Na2SnGeCl6 in R3, uniaxial strain ε = -0.5% along [1-100]
functional: DFT-PBEsol
minimum optical phonon frequency ω_min at the Γ point (imaginary modes negative): 46.75 1/cm
average high-frequency dielectric constant: 3.616
orientationally averaged refractive index in the long-wavelength limit: 1.902

V7Cr in I4/mmm
functional: DFT-HSE06
remark: without LO-TO splitting
highest-frequency Γ mode without LO–TO splitting: 285 1/cm

Sn3GeSe4 in Pm
functional: DFT-HSE06
calculated Eg: 0.9 eV

Y3Fe2Cd in P4/mmm
functional: DFT-PBEsol
volume: 21 Å3/atom

NaAg2GaCl6 in R3, fixed NaAg2InCl6 cell
functional: G0W0+BSE
index of refraction at 589 nm (excitons included): 1.903

HfNi2Si2 in I4/mmm, P = 5 GPa
functional: DFT-r2SCAN
a-axis length: 3.688 angstrom
lattice parameter c: 9.568 angstrom
theoretical density: 8.985 g/cm3
mean distance to the closest neighbouring atom: 2.353 angstrom
minimum first-shell coordination distance d_min of Hf: 2.846 angstrom
d_max from Hf to its first coordination shell: 3.020 angstrom

zinc-blende GaSb in F-43m, +1.5% biaxial strain in the (110) plane
functional: DFT-r2SCAN
volume: 29 Å3/atom

In2PbI4 in C2/m
functional: BEEF-vdW
remark: doubtful: it includes the strain energy of another functional's geometry
enthalpy of formation: -0.7 eV per atom

KNaC2 in Pmmn
functional: DFT-r2SCAN
a-axis length: 4.322 angstrom
unit cell dimension b: 5.361 angstrom
lattice parameter c: 6.886 angstrom
theoretical density: 1.792 g/cm3
mean distance to the closest neighbouring atom: 2.034 angstrom
average distance from K to its 10 nearest neighbors: 3.245 angstrom

ReMoB2 in Amm2, on the lattice of ReCrB2
functional: DFT-r2SCAN
mean distance to the closest neighbouring atom: 2.007 angstrom
average distance from the Mo site to its 6 nearest neighbors: 2.222 angstrom

Zn3BeN2O in P4/mmm
functional: DFT-r2SCAN
volume: 10 Å3/atom

Li2TeS3 in Cc
functional: DFT-r2SCAN
remark: doubtful: it relaxed to a cell whose proportions differ from the given one's by over 8%
conduction-band effective mass: 0.56 m_0

BaSiS3 in C2/m
functional: DFT-HSE06
theoretical density: 3.394 g/cm3
mean distance to the closest neighbouring atom: 2.324 angstrom
a-axis length: 11.10 angstrom
unit cell dimension b: 8.973 angstrom
lattice parameter c: 5.147 angstrom
lattice angle β of the conventional cell: 93.30 °

In3Al2As5 in I-4m2, on the lattice of In3Al2P5
functional: B3PW91
calculated Eg: 2.0 eV

MgCd2Sn in P4/mmm, fixed MgAg2Sn cell
functional: WC
density of states within about 0.2 eV of the Fermi energy: 0.341 states/eV per atom
mean Fermi velocity ⟨vF⟩: 12.21 10⁵ m/s

CoCuAl2 in Cmme
functional: DFT-HSE06
calculated Eg: 0.0 eV

SrRhO6I in P312
functional: DFT-r2SCAN
minimum optical phonon frequency ω_min at the Γ point (imaginary modes negative): 128.7 1/cm
average high-frequency dielectric constant: 4.376
orientationally averaged refractive index in the long-wavelength limit: 2.092
optical birefringence (extraordinary minus ordinary): -0.496

V2MoRu in P4/mmm
functional: DFT (LDA)
remark: without LO-TO splitting
highest-frequency Γ mode without LO–TO splitting: 305 1/cm

LaYTa2O8 in C2
functional: LAK
remark: doubtful: it includes the strain energy of another functional's geometry
enthalpy of formation: -3.6 eV per atom

Pb4SSe2Te in R3m, P = 2 GPa
functional: DFT-HSE06
minimum optical phonon frequency ω_min at the Γ point (imaginary modes negative): 36.70 1/cm

SnSi4 in C2/m
functional: DFT-PBEsol
volume: 23 Å3/atom

HfTiMo2 in P4/mmm
functional: PET-OMAD-S (machine-learned potential)
minimum optical phonon frequency ω_min at the Γ point (imaginary modes negative): 104.8 1/cm

Ti4Al in I4/m
functional: r2SCAN+D3(BJ)
volume: 16 Å3/atom

Zr4C5 in I4/m
functional: MACE-MPA-0 (machine-learned potential)
volume: 15 Å3/atom